At the HSE level, zinc on the aluminum site adjacent to gallium on the aluminum site in wurtzite aluminum nitride [P6_3mc] (charge 0, spin 1/2, about Cs symmetry, nucleus: N with 4 Al at 1.89 to 1.90 Å, 2.92 Å from the atom with the most spin, mean of 2 alike) shows a ¹⁴N isotropic hyperfine coupling constant of 2.54 MHz, a ¹⁴N anisotropic hyperfine constant b (A∥ = a + 2b) of 2.48 MHz, a ¹⁴N NQCC of 0.27 MHz, a quadrupole asymmetry parameter of 0.25, a Voronoi spin population of the atom of 0.043 electrons and a site-projected net spin of s character (PAW sphere) of 0.002 electrons.